First-principles data

r2SCAN meta-GGA run on CaSiF6 (R-3), neutral oxygen interstitial (O(i)), periodic cell with 32 atoms finished: computed maximum bandgap in the neighbourhood of the Fermi energy = 4.646 eV, computed energy gap between occupied and unoccupied states = 4.646 eV
r2SCAN meta-GGA run on Pt4CoFe5 (Pmmm), (110) surface, t_film = 6.5 Å (remark: doubtful: this method may have relaxed the cell to another structure than the given one) finished: DOS near EF (about ±0.2 eV) = 0.615 states/eV per atom, spin polarization near the Fermi level = -59.67 %, maximum site-projected spin moment = 3.471 Bohr magnetons
TM run on Mg3Y3ZnSi2 (P-62m) finished: DOS near EF (about ±0.4 eV) = 0.446 states/eV per atom
HSE06 hybrid DFT run on ZnNb6BaO9 (Pmm2), intermediate pair configuration (remark: doubtful: it includes the strain energy of another functional's geometry) finished: pairwise interaction energy ΔE_int (positive = repulsive) = 0.182 eV
PET-OMAD-S (machine-learned potential) run on ZnAuCaSr (Amm2) finished: volume per atom = 27 Å³ per atom
DFT (PBEsol) run on Ru2LaSrSi2 (P4mm), neutral ruthenium vacancy (V(Ru)), 24-atom cell, chemical potentials of the pure elements finished: formation enthalpy = 2.2 eV
r2SCAN meta-GGA run on GeSb2Te4 (R-3m), ε_biaxial = +1.5%, strain plane (0001) in the ordered-cell basis finished: DOS near EF (about ±0.4 eV) = 0.419 states/eV per atom
r2SCAN+rVV10 run on NiPdSb4 (P21/c) finished: E_f = -0.3 eV atom⁻¹
DFT (PBEsol) run on TbNaS2 (R-3m), (11-20) surface, t_film = 7.9 Å (remark: doubtful: the gap is so narrow that the bands may be crossed or inverted) finished: computed E_gap = 0.0 eV
TPSS run on zinc blende MnN, cobalt atom occupying a manganese lattice site (Co(Mn)), 1/16 substitution (remark: doubtful: the average over energy may be far from the value at the Fermi level itself, and can even change the other way) finished: DOS near EF (about ±0.4 eV) = 0.808 states/eV per atom
HSE06 hybrid DFT run on ZnAl2GeN4 (I-42m), Bi substituting for Ge, 1 in 5 finished: computed maximum bandgap in the neighbourhood of the Fermi energy = 1.790 eV, computed energy gap between occupied and unoccupied states = 0.843 eV, M_tot per cell = 1 Bohr magnetons, maximum site-projected spin moment = 0.184 Bohr magnetons
r2SCAN meta-GGA run on NbZr3C4 (Cmmm), boron atom occupying a carbon lattice site (B(C)) (next to 2 Nb and 4 Zr), doped with 12.5% boron finished: cell length a = 6.608 Å, b = 9.330 Å, unit-cell parameter c = 3.298 Å, mean dopant-site bond length (CN = 6) = 2.352 Å, atomic volume change ΔΩ/Ω0 = 1.269 %
HSE06 hybrid DFT run on ordered Hf1.5Zr0.5Rh (P4/mmm), (110) surface, t_film = 9.2 Å finished: WF = 3.8 eV
r2SCAN meta-GGA run on SrMn2SiGe (Cmcm) finished: Hill-averaged Poisson ratio = 0.184, polycrystalline longitudinal sound velocity = 5.185 km s⁻¹, shear sound speed (polycrystalline) = 3.226 km s⁻¹, θD^el = 388.6 K
r2SCAN meta-GGA run on AgZr2Se4 (I41/amd), tungsten atom occupying a zirconium lattice site (W(Zr)), 1/8 substitution finished: cell length a = 7.890 Å, unit-cell parameter c = 11.12 Å, mean dopant-site bond length (CN = 6) = 2.666 Å, atomic volume change ΔΩ/Ω0 = -1.917 %
DFT-LDA run on AgSrTeF (P4/nmm), (100) surface, t_film = 10.7 Å finished: E_vac − E_CBM = 2.6 eV
HSE06 hybrid DFT run on K2N2F (C2/m) finished: computed E_gap = 0.0 eV
r2SCAN+D3(BJ) run on WMoS4 (Cm), sheet, 2 layers (remark: doubtful) finished: ionization potential (IP) = 5.6 eV
HSE06 hybrid DFT run on Ga3AgPtPd3La2 (Cm) finished: computed E_gap = 0.0 eV
HSE06+D3(BJ) run on V2CuF12 (P-1), 2D sheet, 2 ML finished: ionization potential (IP) = 10.2 eV
PET-OMat-S (machine-learned potential) run on In6Al2Pd2Ce (C2/m) finished: E_f = -0.3 eV atom⁻¹
MS0 run on PdFr2H6 (Fm-3m) finished: computed maximum bandgap in the neighbourhood of the Fermi energy = 4.070 eV, computed energy gap between occupied and unoccupied states = 4.070 eV
HSE06 hybrid DFT run on NiYMg2 (Cmcm), (001) surface, t_film = 12.3 Å finished: DOS near EF (about ±0.2 eV) = 0.404 states/eV per atom
DFT-LDA run on AgAu2 (Pnma), neutral gold vacancy (V(Au)) (site 2 of 2), supercell of 24 atoms, under gold-rich conditions (remark: doubtful: it includes the strain energy of another functional's geometry) finished: formation enthalpy = 1.2 eV